Computed values

Formula  Symmetry  System  Theory  Remark  Result
CoPdGe₄  R3̄m  -1% biaxial strain in the (0001) plane  PBEsol  -  volume 16.0 Å³/atom
Ga₂CS  I4̄2d  on the lattice of Al2CS  r2SCAN  without LO-TO splitting  highest zone-center phonon frequency 735 cm-1
Ti5Ru4Al  P4/mmm  -  PBEsol  without LO-TO splitting  highest zone-center phonon frequency 366 cm-1
In₂Ga₂PNAs₂  Pm  -  PET-OMat-S (machine-learned potential)  -  highest zone-centre vibration of the computed cell 495.2 cm⁻¹; energy of mixing from InGaNAs and InGaPAs in the Pmn21 structure 23.39 meV/atom